DFT results

[DFT-r2SCAN] Ba2 Pb1 S4 Sn1 (space group P21): formation energy = -1.53 eV/atom
[DFT (LDA)] GaBAl2As2Sb2 (space group Cm) (remark: doubtful: the gap is so narrow that the bands may be inverted): CBM effective mass = 0.07 mₑ
[rev-vdW-DF2] PbI2 (space group Cmce), sheet, 1 layer: IP = 6.51 eV
[r²SCAN+D3(BJ)] B1 potassium hydride, (001) facet, 22.4 Å film (remark: doubtful: the cell, or its vacuum, may be too small for this result): CBM depth below vacuum = 0.40 eV
[DFT-r2SCAN] ZrTaSnSe6, sheet: density of states within about 0.4 eV of the Fermi energy = 0.255 states/eV per atom
[SCAN] Al6 Ti1 W1 (space group C2/m), Sn at the Al position (Sn(Al)) (next to 8 Al, 1 Ti and 3 W), 1 in 18: density of states within about 0.4 eV of the Fermi energy = 0.310 states/eV per atom
[vdW-DF-cx] As1 Ge1 Se1, ultrathin sheet: CBM depth below vacuum = 3.65 eV
[DFT-r2SCAN] Ge1 Si7 (space group R3), Bi at the Ge position (Bi(Ge)), 1 in 4: density of states within about 0.4 eV of the Fermi energy = 0.157 states/eV per atom